Simulation summary

At the r2SCAN+SOC level, Ga substituting for Al (site 3 of 5) in Mo2PtAl9 (R3) (1 in 36) shows an average DOS within approximately ±0.4 eV of the Fermi level of 0.376 states/eV per atom.